{"formula": "Na4Ca2Ge2ICl11", "sg": "P1", "case": "pair arrangement: intermediate", "xc": "LDA", "remark": "doubtful: it includes the strain energy of another functional's geometry", "pair interaction energy E_int (negative values indicate attraction) [eV]": 0.004}
{"formula": "Mg5PbGe6O18", "sg": "P1", "case": "pair arrangement: intermediate", "xc": "HSE06", "remark": "doubtful: the reference from which the result counts may be unsound", "pair interaction energy E_int (negative values indicate attraction) [eV]": -1.376}
{"formula": "W9Mo2Si16", "sg": "P1", "case": "near configuration", "xc": "r2SCAN", "remark": "doubtful", "pair interaction energy E_int (negative values indicate attraction) [eV]": -1.833}
{"formula": "HfNi7Mn8", "sg": "Fd-3m", "case": "dopants on mutually distant sites", "xc": "r2SCAN", "remark": "doubtful", "pair interaction energy E_int (negative values indicate attraction) [eV]": -0.050}
{"formula": "Na10Pd5S9O", "sg": "Cm", "case": "near configuration", "xc": "r2SCAN", "remark": "doubtful: the reference from which the result counts may be unsound", "pair interaction energy E_int (negative values indicate attraction) [eV]": -0.323}
{"formula": "Sn4Si2Ge5N", "sg": "Amm2", "case": "dopants on mutually distant sites", "xc": "PET-MAD-S 1.6 (machine-learned potential)", "remark": "doubtful: the cells may differ in a second way, such as a distortion that only some of them made, so their differences needn't come from the stated change", "pair interaction energy E_int (negative values indicate attraction) [eV]": 0.347}
{"formula": "ScAg3As2O7N", "sg": "P1", "case": "middle pair", "xc": "MACE-MPA-0 (machine-learned potential)", "remark": "doubtful: the cells may differ in a second way, such as a distortion that only some of them made, so their differences needn't come from the stated change", "pair interaction energy E_int (negative values indicate attraction) [eV]": -0.575}
{"formula": "Ta7Nb7V7C12P2", "sg": "R3", "case": "dopants on mutually distant sites", "xc": "SG4", "remark": "doubtful: it includes the strain energy of another functional's geometry", "pair interaction energy E_int (negative values indicate attraction) [eV]": -0.610}
{"formula": "Ta4CdRh11", "sg": "Amm2", "case": "close pair", "xc": "HSE06", "remark": "doubtful: it includes the strain energy of another functional's geometry", "pair interaction energy E_int (negative values indicate attraction) [eV]": -0.235}
{"formula": "Mg4B15Ge", "sg": "P1", "case": "near configuration", "xc": "PBEsol", "remark": "doubtful", "pair interaction energy E_int (negative values indicate attraction) [eV]": -0.964}
{"formula": "La3Co3Ni3As5P", "sg": "Cmme", "case": "near configuration", "xc": "LDA", "remark": "doubtful: it includes the strain energy of another functional's geometry", "pair interaction energy E_int (negative values indicate attraction) [eV]": -0.083}
{"formula": "Ni7AgB4", "sg": "Immm", "case": "near configuration", "xc": "HSE06", "remark": "doubtful: it includes the strain energy of another functional's geometry", "pair interaction energy E_int (negative values indicate attraction) [eV]": -0.092}
{"formula": "Mg7CdGe4O16", "sg": "Cmm2", "case": "close pair", "xc": "PBEsol", "pair interaction energy E_int (negative values indicate attraction) [eV]": -0.068}
{"formula": "Zr8ZnO9", "sg": "P1", "case": "near configuration", "xc": "HSE06", "remark": "doubtful: it includes the strain energy of another functional's geometry", "pair interaction energy E_int (negative values indicate attraction) [eV]": -0.672}
{"formula": "Li6Nb2PO6", "sg": "P1", "case": "dopants on mutually distant sites", "xc": "WC", "remark": "doubtful: it includes the strain energy of another functional's geometry", "pair interaction energy E_int (negative values indicate attraction) [eV]": -0.033}
{"formula": "Mg9AlPd4Cu2", "sg": "P1", "case": "near configuration", "xc": "PBEsol", "remark": "doubtful: the reference from which the result counts may be unsound", "pair interaction energy E_int (negative values indicate attraction) [eV]": 0.094}
{"formula": "Zr10Mo10B2C13", "sg": "P-1", "case": "near configuration", "xc": "HSE06", "remark": "doubtful: it includes the strain energy of another functional's geometry", "pair interaction energy E_int (negative values indicate attraction) [eV]": -0.032}
{"formula": "Cs6Na2Pb7Sb", "sg": "P1", "case": "near configuration", "xc": "r²SCAN+rVV10", "remark": "doubtful", "pair interaction energy E_int (negative values indicate attraction) [eV]": -0.164}
{"formula": "Ta6SbAs8P3", "sg": "Cm", "case": "dopants on mutually distant sites", "xc": "SevenNet-0 (machine-learned potential)", "pair interaction energy E_int (negative values indicate attraction) [eV]": 0.105}
{"formula": "TiIn7As5Sb3", "sg": "Cm", "case": "dopants on mutually distant sites", "xc": "SevenNet-0 (machine-learned potential)", "remark": "doubtful: the cells may differ in a second way, such as a distortion that only some of them made, so their differences needn't come from the stated change", "pair interaction energy E_int (negative values indicate attraction) [eV]": -0.282}
{"formula": "Ag4Cu4Ti2SeS7", "sg": "Cm", "case": "middle pair", "xc": "r²SCAN+D3(BJ)-ATM+SOC", "remark": "doubtful: it includes the strain energy of another functional's geometry", "pair interaction energy E_int (negative values indicate attraction) [eV]": -0.024}
{"formula": "Ba2Ga4PSe7", "sg": "P2", "case": "far pair", "xc": "PBEsol", "remark": "doubtful", "pair interaction energy E_int (negative values indicate attraction) [eV]": -0.036}
{"formula": "PdW15", "sg": "R-3m", "case": "dopants on mutually distant sites", "xc": "r²SCAN+SOC", "remark": "doubtful: it includes the strain energy of another functional's geometry", "pair interaction energy E_int (negative values indicate attraction) [eV]": -0.051}
{"formula": "Ta3Mo3S5NSe6", "case": "sheet, middle pair", "xc": "LDA", "remark": "doubtful: it includes the strain energy of another functional's geometry", "pair interaction energy E_int (negative values indicate attraction) [eV]": -0.371}
{"formula": "Na2Pb25Se27", "sg": "R3m", "case": "dopants on mutually distant sites", "xc": "GFN1-xTB (tight binding)", "pair interaction energy E_int (negative values indicate attraction) [eV]": 1.047}
{"formula": "Zn8BS9", "sg": "Cm", "case": "near configuration", "xc": "HSE06", "remark": "doubtful: it includes the strain energy of another functional's geometry", "pair interaction energy E_int (negative values indicate attraction) [eV]": -1.147}
{"formula": "Cd4GaP7", "sg": "P1", "case": "far pair", "xc": "optB86b-vdW", "remark": "doubtful: it includes the strain energy of another functional's geometry", "pair interaction energy E_int (negative values indicate attraction) [eV]": -0.273}
{"formula": "Mg3Nb2O7F", "sg": "P1", "case": "near configuration", "xc": "r2SCAN", "remark": "doubtful: it includes the strain energy of another functional's geometry", "pair interaction energy E_int (negative values indicate attraction) [eV]": 0.057}
{"formula": "Al5B20C2N23", "sg": "P1", "case": "dopants on mutually distant sites", "xc": "HSE06", "remark": "doubtful: it includes the strain energy of another functional's geometry", "pair interaction energy E_int (negative values indicate attraction) [eV]": 0.139}
{"formula": "Ti4In9Hg", "sg": "Pm", "case": "near configuration", "xc": "HSE06", "remark": "doubtful: it includes the strain energy of another functional's geometry", "pair interaction energy E_int (negative values indicate attraction) [eV]": -0.018}
{"formula": "In7Al28As12S2Sb21", "sg": "P1", "case": "far pair", "xc": "HSE06", "remark": "doubtful: it includes the strain energy of another functional's geometry", "pair interaction energy E_int (negative values indicate attraction) [eV]": 0.018}
{"formula": "Zr7TaAu2C4As2", "sg": "Cm", "case": "near configuration", "xc": "PBEsol", "remark": "doubtful", "pair interaction energy E_int (negative values indicate attraction) [eV]": -0.005}